{"compound": "Au3Ge2", "space_group": "P-1", "method": "r2SCAN meta-GGA", "average volume per atom [Å^3/atom]": 18.9}
{"compound": "orthorhombic PdSe2", "system": "point defect Re_Pd, 1 in 8", "method": "r²SCAN+SOC", "remark": "doubtful: it includes the strain energy of another functional's geometry", "substitutional energy [eV]": 0.35}
{"compound": "TiAl3-type VPd3", "system": "point defect Ag_Pd (site 1 of 2), 1 in 24", "method": "HSE06 hybrid DFT", "remark": "doubtful", "total magnetic moment per cell [Bohr magnetons]": 9.146}
{"compound": "TaWMo5", "space_group": "I4mm", "system": "point defect Ta_Mo^0 (site 5 of 5), 35-atom cell, from the pure elements", "method": "r2SCAN meta-GGA", "E_form [eV]": -0.04}
{"compound": "(001) Sc2Te3 surface", "space_group": "Fddd", "system": "6.1 Å film", "method": "r2SCAN meta-GGA", "electron affinity χ [eV]": 4.14}
{"compound": "Cd3Zn3S4Te2", "space_group": "P3m1", "system": "point defect Sb_Te (site 2 of 2), 1 in 8", "method": "HSE06 hybrid DFT", "calculated ε(lowest unoccupied) − ε(highest occupied) [eV]": 0.000}
{"compound": "Ag8Cu", "space_group": "P-1", "system": "(010) surface, 9.7 Å film", "method": "DFT (PBEsol)", "work function φ [eV]": 4.35}
{"compound": "CuHgSI", "space_group": "Pna21", "system": "neutral Cu-on-S antisite, 32-atom cell, from the pure elements", "method": "r²SCAN+D4", "remark": "doubtful: it includes the strain energy of another functional's geometry", "E_form [eV]": 2.28}
{"compound": "La6NbO12", "space_group": "R-3", "method": "DFT (PBEsol)", "compression modulus [GPa]": 134}
{"compound": "Nb5Si3", "space_group": "Fmmm", "system": "Au substituting for Nb (11-fold site), 1 in 20", "method": "PET-OMat-S (machine-learned potential)", "substitutional energy [eV]": 1.97}
{"compound": "Sr5Cu3", "space_group": "Fmmm", "system": "point defect Zn_Cu (8-fold site), 1 in 12", "method": "PET-OMat-S (machine-learned potential)", "substitutional energy [eV]": -0.50}
{"compound": "(100) SrRuIrGa2 surface", "space_group": "I-4m2", "system": "12.7 Å film", "method": "HSE06 hybrid DFT", "density of states N(E) averaged over approximately EF ± 0.2 eV [states/eV per atom]": 0.422}
{"compound": "NiAu2Zn3", "system": "(101) film, about 9 Å thick (on the ordered crystal's own axes)", "method": "HSE03", "work function φ [eV]": 4.28}
{"compound": "ordered Sn1.5Si1.5N4", "space_group": "P-6", "system": "point defect Bi_Si, 1 in 6", "method": "mBJ", "remark": "doubtful", "total magnetic moment per cell [Bohr magnetons]": 0.333, "highest spin moment of any atom [Bohr magnetons]": 0.089}
{"compound": "(11-20) SmTlSe2 surface", "space_group": "R-3m", "system": "4.2 Å film", "method": "DFT (PBEsol)", "density of states N(E) averaged over approximately EF ± 0.2 eV [states/eV per atom]": 2.243, "DOS spin polarization near EF [%]": 91.19, "highest spin moment of any atom [Bohr magnetons]": 5.343}
{"compound": "SrZn3", "space_group": "R-3m", "method": "HSE06 hybrid DFT", "density of states N(E) averaged over approximately EF ± 0.2 eV [states/eV per atom]": 0.386, "mean Fermi velocity ⟨vF⟩ [10⁵ m/s]": 8.095}